Computed values

With PET-OMat-S (machine-learned potential), we obtain for a neutral lanthanum monovacancy (V_La) in La2IrNi4Sb3 (P-4m2, No. 115) (30-atom host supercell, chemical potentials taken from the elemental phases) an E_form of 4.0 eV.
With GGA-PBEsol, we obtain for Hf3Zr2TiGe3 (Amm2, No. 38) a density of electronic states g(E) within roughly 0.4 eV on either side of the Fermi level of 0.655 states/eV per atom and a mixing energy relative to HfTiGe and HfZrGe in the P-62m structure of 9.394 meV per atom.
Calculations on the Nb2Pd(100) surface (Fmmm, No. 69) (film 5.4 angstroms in thickness) with HSE (remark: doubtful: it includes the strain energy of another functional's geometry) yield a surface energy γ of 2.3 J/m2.
With LDA, we obtain for a neutral nitrogen monovacancy (V_N) (site 2 of 3) in Ti6N5 (C2/m, No. 12) (33 atoms/cell) a density of electronic states g(E) within roughly 0.4 eV on either side of the Fermi level of 0.461 states/eV per atom.